First-principles data

| Crystal | Space group | Functional | Nearest-neighbour bond length d(Pt–Cu) [Å] | Nearest-neighbour bond length d(Ti–Pt) [Å] |
|---|---|---|---|---|
| Ti2Pt3Cu3 | R32 | r2SCAN | 2.47 | 2.63 |